- Ca$_{3}$BaSe$_{4}$ (space group P4/mmm, No. 123): DFT (PBEsol) Θ$_{D}$ (elastic) 285.1 K
- In$_{2}$TlRbI$_{2}$Cl$_{2}$ (space group P2/m, No. 10): PET-MAD-S 1.6 (machine-learned potential) Θ$_{D}$ (elastic) 111.3 K
- Ba4GeTeIBr (space group P2/m): SG4 Θ$_{D}$ (elastic) 154.6 K
- RhLa$_{2}$CaS$_{5}$O (space group P1, No. 1): SevenNet-0 (machine-learned potential) Θ$_{D}$ (elastic) 249.9 K
- Sb$_{6}$TeSe$_{3}$ (space group Pm, No. 6): PET-MAD-S 1.6 (machine-learned potential) Θ$_{D}$ (elastic) 179.0 K
- Ti$_{2}$PbSnO$_{6}$ (space group I4mm, No. 107): PET-MAD-S 1.6+D3(BJ) (machine-learned potential) Θ$_{D}$ (elastic) 350.4 K
- Al$_{5}$NP$_{3}$As (space group Imm2, No. 44): PET-OMat-S (machine-learned potential) Θ$_{D}$ (elastic) 522.4 K
- Ni$_{4}$TiZrHfP$_{4}$ (space group Pm, No. 6): SevenNet-0 (machine-learned potential) Θ$_{D}$ (elastic) 397.0 K
- Pt$_{4}$Co$_{3}$WMo (space group Cm, No. 8): r2SCAN meta-GGA (remark: doubtful) Θ$_{D}$ (elastic) 367.5 K
- Cu$_{4}$Ag$_{5}$ (space group Fmmm, No. 69): DFT (PBEsol) Θ$_{D}$ (elastic) 260.8 K
- Ga3Al2B3P8 (space group P222): MACE-MPA-0 (machine-learned potential) Θ$_{D}$ (elastic) 467.4 K
- YSeS (space group P1): DFT (PBEsol) Θ$_{D}$ (elastic) 275.1 K
- ZnHf$_{3}$P (space group Cmcm, No. 63): PET-OMAD-S (machine-learned potential) Θ$_{D}$ (elastic) 271.7 K
- NiRh$_{5}$Ir$_{4}$ (space group P4/mmm, No. 123): DFT (PBEsol) Θ$_{D}$ (elastic) 468.8 K
- Ga$_{4}$Zr$_{8}$B$_{3}$C (space group R$\bar{3}$m, No. 166): PET-OMAD-S (machine-learned potential) Θ$_{D}$ (elastic) 404.8 K
- KRbCd2F6 (space group Fm-3m): DFT (PBEsol) Θ$_{D}$ (elastic) 295.6 K
- LiLa2NbO6 (space group P21/c): DFT (PBEsol) Θ$_{D}$ (elastic) 423.8 K
- ZnPtSr$_{2}$ (space group P2$_{1}$/m, No. 11): DFT (PBEsol) Θ$_{D}$ (elastic) 185.6 K
- NiMn$_{3}$Ba$_{4}$As$_{4}$N$_{2}$ (space group P1, No. 1): MACE-MPA-0 (machine-learned potential) Θ$_{D}$ (elastic) 244.3 K
- TiW5PtAl (space group Pmm2): MACE-MPA-0 (machine-learned potential) Θ$_{D}$ (elastic) 367.0 K
- Sc$_{2}$YLaO$_{6}$ (space group Pmn2$_{1}$, No. 31): DFT (PBEsol) Θ$_{D}$ (elastic) 557.2 K
- Ta$_{2}$CdZn$_{3}$N$_{6}$ (space group C2, No. 5): PET-OMAD-S (machine-learned potential) Θ$_{D}$ (elastic) 251.2 K
- InCu$_{2}$Pt$_{3}$ (space group Cmmm, No. 65): DFT (PBEsol) Θ$_{D}$ (elastic) 276.7 K
- TiPSe (space group Immm, No. 71): DFT (PBEsol) Θ$_{D}$ (elastic) 540.1 K